## La2ZrO2N2 in I4/mmm
r2SCAN results
formation energy: -2.56 eV per atom

## Rb3K5O4 in P-43m
DD-r²SCANH with spin-orbit coupling results
excess of the least direct gap over the band gap by DD-r2SCANH: 0.00 eV

## Li2WSe4 in I-42m
r2SCAN results
Bader charge of Se: -0.83 e

## BeAlB2 in R3m
r2SCAN results
formation energy: 0.07 eV per atom